Computed values

H12Si108 model of a-Si:H with 10% H, reaction Si-H + HF → Si-F + H2 of one molecule with one Si-H bond, at one 1.49 Å bond picked for a low transition state, with the attacked Si bonded to H at 1.49, H at 1.49, Si at 2.30 and Si at 2.30 Å, and the leaving H to Si at 1.49 Å, the 2nd of 2 such / transition-state theory on r²SCAN+rVV10 (remark: not checked against measurements; a learned potential made the glass; other bonds change too; some cells of the glass have a lower form; may be several orders of magnitude too high; the highest of 2 saddles; no tunnelling or back reaction) / log10 per-bond rate (s⁻¹, equilibrated with 1 bar of gas, 25 °C) -11.9